| formula | functional | density of states N(E) averaged over approximately EF ± 0.2 eV [states/eV per atom] | Fermi velocity averaged over the Fermi surface [10⁵ m/s] | spin polarisation in the vicinity of the Fermi level [%] | largest single-site spin moment (m_max) [μ_B] |
|---|---|---|---|---|---|
| L12 Ni₃Pt | WC | 1.619 | 2.571 | -69.33 | 0.775 |